Task: estimate the LAK on r2SCAN geometries result for a Zn atom (neighbours O at 1.93, 1.93 and 1.94 Å; nearest metal Zn at 2.88 Å; 1.83 Å from the defect) at an O vacancy (charge +1; the missing O was bonded to 4 Zn; nearest metals Zn at 1.8 Å, Zn at 2.1 Å, Zn at 2.3 Å, Zn at 2.5 Å and Zn at 3.4 Å) in gallium zinc oxide (amorphous, 1 Ga per 5 Zn) (remark: not checked against measurements; a learned potential made the glass; the isotropic part lacks core polarization; this form is never the stable one in HSE06).
Answer: isotropic ⁶⁷Zn hyperfine coupling 76.0 MHz, principal ⁶⁷Zn hyperfine value (smallest in size) 67.0 MHz, principal ⁶⁷Zn hyperfine value (middle in size) 71.0 MHz and principal ⁶⁷Zn hyperfine value (largest in size) 89.0 MHz